HSE06 ΔSCF on r2SCAN geometries predicts that an In atom (neighbours O at 2.13, 2.17, 2.17 and 2.22 Å; H at 1.79 Å; nearest metal In at 3.25 Å; 1.79 Å from the defect) at an O vacancy holding one H (charge -1; as H on metal; the missing O was bonded to 2 In, 1 Ga and 1 Zn; nearest metals Ga at 2.1 Å, In at 2.1 Å, Zn at 2.5 Å, In at 2.5 Å and In at 3.6 Å) in a-InGaZnO (In:Ga:Zn = 3:2:1) (remark: not checked against measurements; a learned potential made the glass; metals trap two of the electrons, and in HSE06 such forms are almost never as stable as charge +1; includes a lasting rearrangement of the glass; without the cell's charged background, about 0.2 eV higher per unit of positive charge) has a core-level In 3d binding-energy shift (relative to its element's mean in the defect-free film) of -0.30 eV.
ωB97M-V//ωB97X-D3(BJ) predicts that the gas-phase oxidative addition NbHCp2 + H2O → NbH2Cp2(OH) (remark: this method missed its lab check on transition metals' reaction enthalpies) has a reaction enthalpy at 298 K of -72.3 kJ/mol, a Gibbs energy of reaction at 100 °C and 1 bar of -8.9 kJ/mol, a Gibbs energy of reaction at 200 °C and 1 bar of 7.9 kJ/mol, a Gibbs energy of reaction at 300 °C and 1 bar of 24.6 kJ/mol and a Gibbs energy of reaction at 400 °C and 1 bar of 41.0 kJ/mol.
LAK + Landauer transport predicts that Sn at the (221)[1-10] Σ9 STGB of bcc Mo (on Mo sites, solute coverage 3.36 atoms/nm²) (remark: the same calculation in r2SCAN missed its lab check on pure metals' clean boundaries; may not be converged) has a specific resistance added to the clean boundary's of 0.245 fΩ m², a specific resistance of 1.19 fΩ m², a mean electron reflection probability of 57.8 % and a Landauer conductance per area of 0.4857 ×10¹⁵ S/m².
r2SCAN-D4//ωB97X-D3(BJ) gives the fragmentation of gaseous W(PF3)4 into W(PF3)3 and PF3⁻ upon electron capture (remark: not checked against measurements) a thermochemical threshold energy at 0 K of 2.08 eV.
HSE06 gives the Nb-La pair (NbHf–LaHf) in monoclinic hafnium oxide (ground-state structure at each charge state q) (remark: the supercell may bias an open shell's anisotropy; not checked against measurements) a slope of the formation energy with tensile biaxial strain in the (001) plane (charge -1, Fermi level at the valence band top) of -259 meV/% and a slope of the formation energy with tensile strain under uniaxial stress along [100] (charge -1, Fermi level at the valence band top) of -114 meV/%.
r2SCAN+rVV10 predicts that the reaction Hf-O + H2 → Hf-H + H-O of one molecule with one Hf-O bond in amorphous phase of La2Hf2O7 (one reaction site chosen for a low transition state: 1.98 Å bond, attacked Hf 6-fold coordinated by O, leaving O linked to 1 Hf and 2 La, making angles of 106° and 128° with the bond) (remark: barely checked against measurements; a learned potential made the glass; other bonds change too; probably about 0.2 eV too low, to judge by coupled cluster on molecules; the search is unsure in glasses with a metal; the attacked bond doesn't fully break; the energy may include a settling of the glass) has a transition-state energy (relative to the free gas and the empty glass) of 0.90 eV.
PBEsol on rescaled r2SCAN geometries predicts that the defect pair of interstitial oxygen and off-center fluorine substituting for aluminum in aluminum (Al) in Fm-3m, no. 225 (108-site cell, pair separation 3.21 Å, no common host neighbours, F with 3 and O with 3 Al neighbours) (remark: not checked against measurements; may include binding to the vacancy beside F; the interaction reaches far, so further shells and periodic images may matter) has a binding energy (positive if they attract) of 0.150 eV.
harmonic transition-state theory on rev-vdW-DF2 gives the reaction Ti(CH3CH(CH2)CH3)CpCl2* → TiCpCl2* + CH3CH(CH2)CH3* on Al-terminated Al3Ti(110) (remark: this method missed its lab check on barriers; an adsorbate's ring lies on the surface, and has nearly left its metal; the saddle is mainly another motion than the bond's breaking) a log10 of the forward rate constant in s⁻¹ (200 °C) of 5.7, a log10 of the forward rate constant in s⁻¹ (300 °C) of 7.0 and a log10 of the forward rate constant in s⁻¹ (400 °C) of 7.9.
TASK on r2SCAN+rVV10 geometries predicts that a shorted parallel-plate capacitor made of (0001)-oriented WZ AlN and (111)-oriented, titanium-terminated TiN electrodes (8 cation planes thick, rock-salt TiN strained to fit the film, abrupt single-domain model, with 1/3 N added for each outermost cation at its top interface, polarized toward the top interface) (remark: the same calculation in HSE06 missed its lab check) has an electron barrier (interface that the polarization points away from) of 2.73 eV, an electron barrier (interface that the polarization points toward) of 3.75 eV, a hole barrier (interface that the polarization points away from) of 3.31 eV and a hole barrier (interface that the polarization points toward) of 2.29 eV.
r2SCAN gives an H atom (neighbours Zn at 1.64 Å (which has 3 O), Ga at 1.77 Å (4 O); nearest O at 2.46 and 2.48 Å) at interstitial H (charge -1; as H on metal; nearest metals Zn at 1.6 Å, Ga at 1.8 Å, Zn at 2.4 Å, Ga at 3.0 Å and Zn at 3.1 Å) in a-Ga-Zn-O (cation ratio Ga:Zn = 1:1) (remark: such values missed their lab check, which had only other elements; a learned potential made the glass; usually not the lowest form at this charge) a quadrupole coupling C_Q of ²H of 0.054 MHz and a field-gradient asymmetry η of 0.52.
HSE06 ΔSCF on r2SCAN+rVV10 geometries predicts that an N atom (in C8H24N4Zr; bonded to 2 C and Zr; one of 2 alike) of reacted Zr(NMe2)4 (split into C4H12F2N2Zr (with F2 from the slab, with no bond to the surface) and 2 × C2H6N (on Si)) on F-terminated Si(100)-(2×1) (one F per dimer atom) (θ = 0.85 nm⁻²) (remark: its lab check passed, but had no case like this; other products may be lower) has a core-level N 1s binding energy (from the vacuum level of the adsorbate-free surface, calibrated to one measured line) of 403.15 eV.
HSE06 (partly with r2SCAN force constants) + T-matrix and Boltzmann transport gives a S atom occupying an O lattice site (SO) in tetragonal rutile tin dioxide (direction-averaged, at a neutral defect density of 1e20 cm^-3) (remark: the same calculation in r2SCAN missed its lab check) a lattice thermal conductivity at 300 K (free paths limited by boundaries to 20 nm) of 10.6 W/(m K), a lattice thermal conductivity at 300 K (free paths limited by boundaries to 100 nm) of 18.7 W/(m K) and a lattice thermal conductivity at 300 K (free paths limited by boundaries to 1000 nm) of 28.6 W/(m K).
HISS predicts that the Be-Al pair (BeGa–AlGa) in alpha-gallium nitride (spin-polarized, total moment 1 μB at charge state 0 and 0 μB at charge state -1) (remark: this method missed its lab check) has a transition level above valence band (0/-1) of 0.92 eV and a transition level below conduction band (0/-1) of 3.14 eV.
r2SCAN on HSE06 geometries gives Ag on Si's site in zinc-blende SiGe in F-43m (an ordered alloy, charge +1, spin 1, about Cs symmetry, nucleus: Si with 4 Ge at 2.38 to 2.40 Å, 6.21 Å from the atom with the most spin, mean of 2 alike) a net spin on the atom (in its Voronoi cell) of 0.034 electrons.
RPBE predicts that Pt interface diffusion at the Rh(111) ∥ α-quartz SiO2(0001) CSL interface (O-terminated) (commensurate 13:4 interface supercell, rotated 13.9°, SiO2 strained -1.5%/-1.5%) (remark: the same calculation in r2SCAN missed its lab check; an idealized interface) has a migration barrier of the pair of substitutional Pt and a vacancy on Rh sites (along [-101]) of 2.01 eV, a migration barrier of the pair of substitutional Pt and a vacancy on Rh sites (along [1-21]) of 2.01 eV, a migration barrier of the Pt interstitial or interstitialcy (along [-101]) of 2.17 eV and a migration barrier of the Pt interstitial or interstitialcy (along [1-21]) of 2.17 eV.
r2SCAN ΔSCF gives the F-S pair (F_i–S_Ge) in germanium-I (at the measured lattice, charge -1, atom: S with 2 Ge at 2.28 Å and 1 F at 2.78 Å, part of the defect) (remark: such values missed their lab check, which had only other elements; one k-point can split like atoms by about 0.3 eV) a core-level S 2p binding-energy shift (relative to S on Ge's site at charge 0) of -1.00 eV, an initial-state part of the S 2p shift (relative to S on Ge's site at charge 0) of -1.14 eV and a final-state (screening) part of the S 2p shift (relative to S on Ge's site at charge 0) of 0.14 eV.
r2SCAN+rVV10 predicts that the etch reaction YF3(s) + 3 H(Me2amd)(g) → Y(Me2amd)3(g) + 3 HF(g) (Me2amd = N,N'-dimethylacetamidinate) of bulk YF3 in Pnma has an overall reaction energy per atom removed of 5.87 eV.
PBEsol ΔSCF on HSE06 geometries gives an O atom (bonded to 1 Ga at 1.81 Å, 1 Zn at 1.91 Å and 1 In at 2.21 Å; 5.6 Å from the defect's centre; 1.7 Å into the amorphous InGaZnO4 from the interface) at an O vacancy with added 2 H (charge +4; 1.9 Å into the amorphous InGaZnO4 from the interface) in a stack of a-Al2O3/a-InGaZnO4 stack (remark: atoms' shifts narrowly missed their lab check; one small model of the interface; includes a wider rearrangement of the stack; atoms move off their sites; the passivant doesn't stay bonded at the defect) a core-level O 1s binding-energy shift (relative to the same atom without the defect) of 0.87 eV, an initial-state part of the O 1s shift (relative to the same atom without the defect) of 0.97 eV and a final-state (screening) part of the O 1s shift (relative to the same atom without the defect) of -0.10 eV.
r2SCAN gives an O atom (of a hydroxyl; neighbours In at 2.18 Å (which has 5 O), In at 2.21 Å (5 O); H at 0.970 Å; 0.97 Å from the defect) at interstitial H (charge -1; as a hydroxyl; nearest metals Ga at 2.3 Å, In at 2.5 Å, In at 2.5 Å, In at 2.8 Å and Ga at 3.1 Å) in a-In-Ga-O (cation ratio In:Ga = 1:2) (remark: not checked against measurements; a learned potential made the glass; metals trap two of the electrons, and in HSE06 such forms are almost never as stable as charge +1; includes a lasting rearrangement of the glass; without the cell's charged background, about 0.2 eV higher per unit of positive charge; with the core hole its sign may differ) an initial-state O 1s binding-energy shift (relative to its element's mean in the defect-free film) of -0.13 eV and an initial-state O 1s binding-energy shift (relative to the same atom without the defect) of 0.60 eV.
ωB97M-V/C-PCM//B3LYP-D4 gives the attack of HF2⁻, accompanied by NH4⁺, that cleaves the Ge–Si bond of GeH2(OH)-SiH3 (a molecular model of SiGe) in water (3 extra explicit H2O, [preassociated etchant] = 1 M, direct route, no adduct) (remark: this method missed its lab check; the change with temperature is unreliable; ωB97M-V's barriers for Ge and SiGe are far above those from measured etch rates) a log10 of the Eyring rate per bond in s⁻¹ (80 °C, 1 mol/L of preassociated etchant) of -11.2.
r2SCAN molecular dynamics predicts that the recoil ejection of Si from the surface of amorphous SiO2 with 4.1 Si-CH3 per nm² (kick along the outward normal to the Si atom, which has 4 Si-O bonds to the surface and lies 5.60 Å below the highest atom, 1.45 nm² cell at 0 K, one trajectory after a recoil of 28.22 eV) (remark: a learned potential made the glass) has a magnetic moment within the Si's atomic spheres (at 117.99 fs) of 0.51 μB and a magnetic moment within the Si's atomic spheres (at 135.99 fs) of 0.53 μB.
transition-state theory on rev-vdW-DF2//r2SCAN+rVV10 predicts that the reaction O-H* + GaMe3 → O-GaMe2* + CH4 (first ligand exchange) on hydroxylated bixbyite In2O3(111) surface with a bridging OH density of 3.4 nm⁻² (1.78 nm² slab cell) (remark: r2SCAN+rVV10 missed its lab check on barriers; a higher saddle may lie on the way) has a log10 of the rate constant of crossing the barrier in s⁻¹ (from the adsorbed state, 100 °C) of 4.3, a log10 of the rate constant of crossing the barrier in s⁻¹ (from the adsorbed state, 200 °C) of 6.1, a log10 of the rate constant of crossing the barrier in s⁻¹ (from the adsorbed state, 300 °C) of 7.3 and a log10 of the rate constant of crossing the barrier in s⁻¹ (from the adsorbed state, 400 °C) of 8.1.
optB88-vdW on rev-vdW-DF2 geometries predicts that an ordered monolayer of the amine C12H27N (R-NH2 → RNH2*, R = dodecyl) on pristine NiAl(110) (packing density 3.46 molecules/nm², 2 per supercell) (remark: not checked against measurements; noisy by about 0.05 eV) has a work function of the uncoated surface of 4.90 eV.
HISS predicts that an O vacancy with one H inside, in amorphous InScO (cation ratio In:Sc = 5:1) (site mean, E_F set to the CBM, μ values = ½E(O2) and ½E(H2)) (remark: a learned potential made the glass; not checked against measurements) has a formation energy (charge +1) of 3.78 eV.